crystal; case; method; remark; stable charge with the Fermi level at the VBM of 4H-SiC [e]; stable charge with the Fermi level at the CBM of 4H-SiC [e]
N at an O vacancy near the interface of SiO2 with the polar faces of 4H-SiC; 0.7 Å into the amorphous SiO2 from interface 2, the C face, (000-1), of 4H-SiC against SiO2; r2SCAN; "one site in one model; shallow levels aren't counted"; 1; -1